Simulation summary

reaction Ni(acac)2* → Ni(acac)* + acac* on Al/Ni-terminated NiAl(110) precovered with 1.8 CH3CH(CH2)CH3 per nm², 1.64 nm² cell, acac: acetylacetonate
functional: RPBE//rev-vdW-DF2
remark: the barrier may be far too high, as the top wasn't joined to the reactant; no saddle, as the path falls straight to the products
E_a,app along the proposed path (gas-phase reactant as reference): 1.14 eV

splitting of adsorbed MoO₂Br₂ into adsorbed MoO₂Br and one Br adatom on the Si-terminated (112) face of tetragonal MoSi₂ precovered with bromine at an areal density of 6.5 atoms/nm², 1.24 nm² surface supercell
functional: r2SCAN+rVV10//rev-vdW-DF2
remark: the same calculation in rev-vdW-DF2 missed its lab check on clean surfaces' barriers; the layer has a lower arrangement that the search missed; the surface itself rearranges; no saddle, and the path may rise further
E_a,app along the proposed path (gas-phase reactant as reference): -1.50 eV

surface reaction HBr(ads) → Br(ads) + H(ads) on Hf/N-terminated HfN(100)
functional: optB88-vdW//rev-vdW-DF2
remark: the same calculation in rev-vdW-DF2 missed its lab check; probably too high; no saddle, as the path falls straight to the products; a reactant or product has no intact minimum
E_a,app along the proposed path (gas-phase reactant as reference): -0.58 eV

I transfer from adsorbed SiH₂I₂ to the surface, leaving adsorbed SiH₂I, on Si-terminated C54-TiSi₂(111) already bearing 4.4 CH₃CH(CH₃)O per square nanometer, 1.36 nm² surface supercell
functional: r2SCAN+rVV10//rev-vdW-DF2
remark: the same calculation in rev-vdW-DF2 missed its lab check on clean surfaces' barriers; the layer has a lower arrangement that the search missed; the surface itself rearranges; counts from the reactant's rearranged layer; the top may be too high, as its layer is in a higher form than the reactant's; the search may have missed a lower arrangement of the layer; getting through the layer probably has a higher barrier; no saddle, and the path may rise further
E_a,app along the proposed path (gas-phase reactant as reference): 0.92 eV

dissociation of adsorbed NbF₅ into adsorbed NbF₄ and adsorbed F on the Si-terminated (10-12) surface of NbSi₂ precovered with 13.7 F per nm², 1.53 nm² surface supercell
functional: optB88-vdW//rev-vdW-DF2
remark: the same calculation in rev-vdW-DF2 missed its lab check on clean surfaces' barriers; the surface itself rearranges; the layer rearranges into a higher form than its reference, and a lower one may exist; may include a further rebuilding of the surface; no saddle, and the path may rise further
E_a,app along the proposed path (gas-phase reactant as reference): 2.07 eV

reaction Cu(iPr-amd)* → Cu* + iPr-amd* on Al-terminated θ-CuAl2(001) precovered with 16.4 H per nm², 1.83 nm² cell, iPr-amd: N,N'-diisopropylacetamidinate
functional: rev-vdW-DF2
remark: this method missed its lab check on clean surfaces' barriers; the surface itself rearranges; the layer rearranges into a higher form than its reference, and a lower one may exist; may include a further rebuilding of the surface; the barrier may be far too high, as the top wasn't joined to the reactant; any barrier to entering the layer is left out; no saddle, as the path falls straight to the products
E_a,app along the proposed path (gas-phase reactant as reference): -2.67 eV

the reaction RuOF4* → RuF4* + O* on Ru(0001) precovered with 13.8 Al per nm², 1.02 nm² cell
functional: rev-vdW-DF2
remark: this method missed its lab check on clean surfaces' barriers; no saddle, as the path falls straight to the products; further bonds break past the saddle; the top lies below the separated reactants or products
E_a,app along the proposed path (gas-phase reactant as reference): -7.87 eV

reaction Ti(CH3)Cl3* → Ti(CH3)Cl2* + Cl* on Al-terminated γ-TiAl(110) precovered with 6.6 C2H5 per nm², 1.37 nm² surface supercell
functional: RPBE//rev-vdW-DF2
remark: the barrier may be far too high, as the path may not begin at the reactant's lowest pose; the surface itself rearranges; the layer rearranges into a higher form than its reference, and a lower one may exist; may include a further rebuilding of the surface; the barrier may be far too high, as the top wasn't joined to the reactant; no saddle, as the path falls straight to the products
E_a,app along the proposed path (gas-phase reactant as reference): 3.84 eV

conversion of adsorbed Mo(acac)3 into adsorbed Mo(acac)2 plus adsorbed acac on Mo(110) covered beforehand with 1.1 acac per nm², 1.75 nm² cell, acac: acetylacetonate
functional: r2SCAN+rVV10//rev-vdW-DF2
remark: the same calculation in rev-vdW-DF2 missed its lab check on clean surfaces' barriers; the barrier may be far too high, as the path may not begin at the reactant's lowest pose; the layer rearranges into a higher form than its reference, and a lower one may exist; close to its periodic image, so may depend on the cell's size; the search may have missed a lower arrangement of the layer; no saddle, and the path may rise further
E_a,app along the proposed path (gas-phase reactant as reference): -5.88 eV

elementary step Al(CH₃)₂Cl* → Al(CH₃)₂* + Cl* on IrAl(110) (Al/Ir termination) precovered with 7.8 Cl nm⁻², 1.02 nm² surface supercell
functional: rev-vdW-DF2
remark: this method missed its lab check on clean surfaces' barriers; the layer rearranges into a higher form than its reference, and a lower one may exist; no saddle was found on the path
E_a,app along the proposed path (gas-phase reactant as reference): 1.95 eV